| formula | symmetry | case | functional | CQ(⁶⁹Ga) [MHz] | local spin population from Voronoi analysis [electrons] |
|---|---|---|---|---|---|
| wurtzite gallium nitride | P63mc | Mn–P complex (MnGa–PN), charge +1, spin 3/2, about Cs symmetry, nucleus: Ga with 4 N at 1.93 to 1.95 Å, 3.29 Å from the atom with the most spin, mean of 2 alike | DD-PBE0 on HSE06 geometries | 6.83 | 0.012 |